DFT results

compound & symmetry & system & theory & result & measured \\
\hline
Au$_{2}$Ca$_{2}$O$_{3}$ & Pmm2 & - & r²SCAN & ρ$_{calc}$ 8.30 g cm⁻³; energy relative to competing phases 74 meV per atom; cohesive energy of the solid 4.66 eV per atom; total density of states (TDOS) at E$_{F}$ 0.12 per eV per atom & - \\
In$_{3}$SnGeBiAs$_{2}$(11$\bar{2}$0) slab & R3m & - & r²SCAN & ionisation energy 4.60 eV & - \\
RuFe$_{3}$CaSrSi$_{4}$ & P4/nmm & - & r²SCAN & G-modulus 55 GPa; E 135 GPa & - \\
Sn$_{3}$Si$_{3}$Bi & P1 & - & r²SCAN & net spin moment 0.00 μB per atom & - \\
Ta$_{4}$Fe$_{6}$O$_{19}$ & P$\bar{3}$1m & - & r²SCAN & energy relative to competing phases 164 meV per atom & - \\
NaTi(CN2)2 & R-3m & double counting: fixed, bands: r2scan, kelvin: 600 & r²SCAN+DMFT at 600 K with a fixed double counting, paramagnetic & band gap of the paramagnetic state from DMFT 0.0 eV; max. long-lived local moment m$_{z}$ (DMFT, PM phase) 0.72 μB; maximum root-mean-square z component of the instantaneous local moment in DMFT 1.45 μB & - \\
Ti2VCoZnSi & P4/nmm & - & r²SCAN & V/N 14.0 Å^3/atom & - \\
Ca$_{3}$N$_{2}$ & P6$_{3}$/mmc & - & DD-RSH-CAM & calculated band-gap energy 1.99 eV & Ca3N2 (α, anti-bixbyite, Ia-3): band gap = 1.55 eV \\
ScC6N9 & R32 & no spin & r²SCAN+rVV10 & ρ$_{calc}$ 1.18 g cm⁻³; cohesive energy of the solid 5.84 eV per atom & - \\
SnZr$_{2}$O$_{5}$ & P4/mmm & - & r²SCAN+rVV10 & ρ$_{calc}$ 4.82 g cm⁻³; energy relative to competing phases 337 meV per atom; cohesive energy of the solid 6.59 eV per atom & - \\
CuNiO2 & I41/amd & - & r²SCAN+U & calculated band-gap energy 1.13 eV & CuNiO2 (phase not stated): band gap = 2.4 eV (sol-gel film, grain size 115 nm) \\
GaFe$_{2}$YC & Cmcm & u: 4.9, j: 0.64, double counting: fixed, bands: pbesol, kelvin: 600 & PBEsol+DMFT at 600 K with U = 4.9 eV, J = 0.64 eV and a fixed double counting, paramagnetic & band gap of the paramagnetic state from DMFT 0.0 eV; DFT+DMFT mass enhancement factor 1.90; DMFT-calculated electronic heat capacity coefficient per f.u. 44.5 mJ/(mol K²); max. long-lived local moment m$_{z}$ (DMFT, PM phase) 0.67 μB; maximum root-mean-square z component of the instantaneous local moment in DMFT 1.81 μB & - \\
RuV$_{2}$Si$_{6}$ & C2 & - & r²SCAN & incompressibility 201 GPa & - \\
Mo$_{2}$SrO$_{4}$ & P4/mmm & - & r²SCAN+rVV10 & max. atomic moment 0.73 μB; J$_{s}$ 0.00 T; absolute spin polarisation at the Fermi level 0.00 %; magnetic energy difference ΔE = E$_{other}$ − E$_{FM}$ (lowest-energy other order) -48 meV per magnetic atom & - \\
K$_{3}$OsTa$_{2}$O$_{12}$B$_{2}$ & Ima2 & - & r²SCAN & V/N 12.9 Å^3/atom & - \\
NbPtLaO$_{6}$ & P2$_{1}$/c & - & r²SCAN & V/N 12.8 Å^3/atom & - \\